Calculated properties

* As2SO6 [P21212]: r2SCAN+D4 density ρ 3.63 g/cc, E_hull (compound itself excluded from the hull) -28 meV/atom
* Al₄SiTe₄ [#82]: PBE atomic volume 30.1 A^3/atom
* Nb₆Hg₆O₁₉Se₂ [#141]: r2SCAN density ρ 8.03 g/cc, atomisation energy per atom 5.03 eV/atom
* CdLiBSe₃ [#4]: r2SCAN+rVV10 magnetic moment 0.00 Bohr magnetons per atom
* SrBa₇ [#229]: r2SCAN atomic volume 63.9 A^3/atom
* PtPdSrAs₂ [#119]: r2SCAN+rVV10 atomic volume 19.9 A^3/atom
* 2H-WSeS: r2SCAN, of the electrons alone refr. index 3.258, birefringence 1.431
* Li₅SbO₅ [#12]: r2SCAN formation energy -2.04 eV/atom
* ScCsBrCl₂ [#63]: r2SCAN+rVV10 smallest eigenvalue of the plasma frequency tensor 0.70 eV, solar absorptance αs (flat surface) 78 %, localised surface plasmon Q factor (−ε1/ε2) for 633 nm light 0.00, reflectance R at λ = 633 nm 9 %
* Pb₂Tl₄TmNa [#139]: r2SCAN density ρ 10.76 g/cc, E_hull (compound itself excluded from the hull) 39 meV/atom, DOS at EF 0.39 per eV per atom
* Li3TmZn5 [P-3m1]: r2SCAN bulk modulus B 58 GPa
* Ge4As2Te7 [R-3m]: r2SCAN+rVV10 density ρ 6.30 g/cc, atomisation energy per atom 3.08 eV/atom; vs measured: density = 6.3 g/cm³ (trigonal, X-ray density)
* Ir₂La₂I [#166]: PBEsol ω_log 9.1 meV, λL (clean limit) 84 nm, superconducting coherence length in the clean limit 1101 nm, twice the first moment of the Eliashberg function α²F(ω) 57 meV²
* PbCsF₃ [#46]: PBEsol density ρ 6.02 g/cc; vs measured: PbCsF3 (Pm-3m): density = 6 g/cm³
* RhMg₂ [#139]: PBEsol e-ph-limited resistivity at 300 K, minimised over current direction 5.33 μΩ-cm, electrical resistivity anisotropy ratio (max/min) 1.34, line resistivity at 8 nm linewidth and 300 K (square cross-section) 18.2 μΩ-cm
* ThGe2O6 [R32]: PBEsol, of the electrons alone, at long wavelengths refr. index 2.242, birefringence 0.027
* Sn₂HgBr₆ [#12]: r2SCAN high-frequency dielectric constant 5.76
* HfNBr [Pmmn]: a calculation of effective masses (r2SCAN on HSE06+D3's structure, without spin-orbit coupling) maximum eigenvalue of the hole effective-mass tensor 35.24 m_0, energy separation to the next band at the valence band maximum 0.64 eV, closest approach in energy of the next band to the lowest conduction band in the vicinity of the CBM 1.01 eV, minimum VB1–VB2 splitting over states near the VBM 0.60 eV
* AlHgS₂ [#5]: r2SCAN+rVV10 formation energy -0.82 eV/atom
* Ir₃Te₄ [#12]: r2SCAN+rVV10 magnetic moment 0.00 Bohr magnetons per atom
* SnPtNb [#194]: LDA atomic volume 17.2 A^3/atom
* YCl₃ [#176]: DD-RSH-CAM with spin-orbit coupling calculated DD-RSH-CAM minimum direct gap minus fundamental gap 0.00 eV
* KN₃ [#12]: r2SCAN high-frequency dielectric constant 2.15, lowest zone-center optical phonon frequency 122 cm^-1, highest Γ-point phonon frequency including LO–TO splitting 2227 cm^-1; vs measured: KN3 (I4/mcm): electronic permittivity = 2.3
* Ca3GeTe4 [R3m]: rev-vdW-DF2 magnetic moment 0.00 Bohr magnetons per atom